compound  space group  system  functional  remark  result
diamond cubic elemental silicon  Fd-3m, #227  Na in an interstitial position, under the most favourable growth conditions for the dopant, Δμ_Na = -0.14 eV relative to the elemental phase  r2SCAN with HSE06 band edges + a hydrogenic model with r2SCAN's band mass  a lower state may be missing; not checked against measurements  formation energy with Fermi level at valence band top (charge 0) 2.21 eV
free-standing (111) slab of polar orthorhombic (Pca21) HfO2 with 5 cation layers  -  c as the polar axis, negative surface decorated with H⁺ and positive surface with OH⁻, 3 of each per 1×2 cell of area 90 Å²  r2SCAN on r2SCAN+rVV10 geometries  not checked against measurements; sensitive to the arrangement of H  vacuum level at the polarization's positive face minus that at its negative face 0.85 eV
low-density a-InGaZnO4 (ρ = 5.53 g/cm³)  -  O atom (bonded to 2 Ga and 1 Zn; 2.50 Å from the defect) at interstitial H (charge -1; as H on metal; nearest metals Ga at 1.5 Å, Ga at 2.5 Å, Ga at 2.6 Å, Zn at 3.2 Å and Ga at 3.4 Å)  HSE06 on r2SCAN geometries  such values missed their lab check; a learned potential made the glass; usually not the lowest form at this charge; includes a lasting rearrangement of the glass  quadrupole coupling C_Q of ¹⁷O 5.74 MHz
first transition state in the aqueous cleavage of the Ti-N bond of Ti(OH)3-NHTi(OH)3 (a cluster model of the oxidised surface of a nitride of Ti) by NH2OH (by its O)  -  3 further explicit waters, etchant at 1 mol/L, a path on which the metal first binds the new group; at this point: Ti-O forms  B3LYP-D4/C-PCM  -  Ti-N distance (bond to the leaving group) 2.082 Å; magnitude of the imaginary frequency 54 cm-1; Ti-O distance (forming bond) 3.004 Å; angle between the forming bond and the bond to the leaving group 74 degrees
clean Ru(0001) surface  -  tetrakis(dimethylamido)hafnium adsorbed on a full inhibitor layer of hexafluoroacetylacetone (enol) (bound by Hhfac → C5HO2F6* + ½ H2; 2.5 per nm²), less one molecule per cell,, in-plane cell area 1.57 nm², pressure of the gas 10 Pa  transition-state theory on optB88-vdW//r2SCAN+rVV10  not checked against measurements; with estimated vibrations  log10 of the equilibrium fractional coverage by the intact molecule, ignoring reactions (250 °C) -2.2
Cu  Fm-3m  Al-S pair (Al on Cu's site and S on Cu's site), 108-site supercell, 5.13 Å apart, on lattice sites 5.05 Å apart, sharing 1 host neighbour  PBEsol on rescaled r2SCAN geometries  the same calculation in r2SCAN missed its lab check on indium's pairs in Cu and Ag  binding energy (positive if they attract) 0.015 eV
aqueous cleavage of the Si-O bond of Si(CH3)3-OSi(OH)3 (a cluster model of a silylated oxide or low-k film) by HF with acetic acid  -  microsolvated by 3 additional H2O, c(preassociated etchant) = 1 mol/L, associative path  LC-ωPBE-D3(BJ)/SMD//B3LYP-D4  this method missed its lab check  Gibbs energy of the reactant complex relative to the separated reactants (25 °C) 11.5 kJ/mol; Gibbs energy of the first transition state relative to the separated reactants (Si-F forms and 2 H transfers, 25 °C) 90.7 kJ/mol; Gibbs energy of the intermediate relative to the separated reactants (adduct, 25 °C) 91.4 kJ/mol; Gibbs energy of the second transition state relative to the separated reactants (Si-O breaks and 3 H transfers, 25 °C) 94.2 kJ/mol; Gibbs energy of the product complex relative to the separated reactants (25 °C) 14.5 kJ/mol
β-Si3N4(0001) slab terminated by 6.0 NH2 and 6.0 NH per square nanometer of surface  -  Hf atom (bonded to 4 Cl, and to N of the surface) of intact adsorbed HfCl4, coverage = 0.67/nm2  PBEsol ΔSCF on r2SCAN+rVV10 geometries  not checked against measurements; less sure, as electrons probably drifted into a level that the hole pulls down; less sure for a transition metal in a compound  core-level Hf 4f7/2 binding-energy shift (relative to Hf bonded to 4 Cl in gaseous HfCl4) -2.67 eV